## trigonal Cr2InCl6 (space group P-31m, #162)
PET-OMat-S (machine-learned potential) results
remark: without LO-TO splitting
maximum zone-center phonon frequency (no LO-TO splitting): 279 cm⁻¹

## mercury(II) iodide (HgI2), free-standing 2D crystal
DFT-HSE06 results
ionization potential: 7.08 eV

## cubic boron nitride (BN) (space group F-43m, #216), Cl-on-N substitution (ClN), 1/16 substitution
SCAN results
reflectivity at 589 nm: 19.67 %
refractive index at 589 nm: 1.835
k (589 nm): 1.049
refractive index at 193 nm: 2.310
k (193 nm): 0.119

## hexagonal CrRu3 (space group P-6m2, #187), (11-20) facet, 8.0 Å thick film
DFT-HSE06 results
remark: doubtful: it includes the strain energy of another functional's geometry
E_surf: 3.05 J m-2

## rhombohedral RhPt4 (space group R-3m, #166), (0001) facet, 11.2 Å thick film
PBEsol+DMFT results
max. long-lived d moment (PM state): 0.283 μ_B
maximum instantaneous local moment of a d shell: 1.328 μ_B
mass enhancement m*/m: 1.095

## NiCu5 (space group P-3m1), (10-10) surface, 4.3 Å film
HISS results
calculated band gap: 0.00 eV

## monoclinic Zr4BTe4 (space group C2/m, #12), Se-on-Te substitution (SeTe) (4-fold site), 1/12 substitution
DFT-HSE06 results
substitution energy: -0.76 eV

## rhombohedral barium hexafluorotitanate (BaTiF6) (space group R-3m, #166), (11-20) facet, 11.1 Å thick film
DFT-r2SCAN results
ionization potential: 9.44 eV

## rhombohedral MgYPt4Al2 (space group R-3m, #166), (11-20) facet, 8.6 Å thick film
DFT-r2SCAN results
mean nearest-neighbour distance: 2.589 Å
separation of the film's two opposite outermost atomic planes: 7.200 Å
minimum interatomic distance: 2.493 Å

## BaCo2Ga5 (space group Immm), (100) surface, 6.1 Å film
DFT-PBEsol results
E_surf: 1.16 J m-2

## trigonal TiP2O6F2 (space group P-3, #147), free-standing 2D crystal, 2-layer
DFT-r2SCAN results
ionization potential: 8.70 eV

## orthorhombic BaCd2 (space group Imma, #74), (110) facet, 11.0 Å thick film
r2SCAN+rVV10+SOC results
E_surf: 0.76 J m-2

## rhombohedral Y6IrO12 (space group R-3, #148)
DFT-PBEsol results
unit-cell parameter a: 9.699 Å
lattice parameter c: 9.267 Å

## Sn3InGe11C3 (space group P1), middle pair
DFT-HSE06 results
near-Fermi-level density of states (DOS, window half-width ≈ 0.4 eV): 0.099 states/eV per atom

## monoclinic Li4Ca3Si2N6 (space group C2/m, #12), neutral vacancy on the N sublattice (VN) (4-fold site), 30-atom simulation cell, with respect to the elemental phases
r2SCAN+D3(BJ) results
remark: doubtful: it includes the strain energy of another functional's geometry
E_f: 4.80 eV

## tetragonal ScPd6Sb (space group P4/mmm, #123), neutral Sb-on-Sc antisite (SbSc), 32-atom simulation cell, with respect to the elemental phases
SevenNet-l3i5 (machine-learned potential) results
E_f: 1.87 eV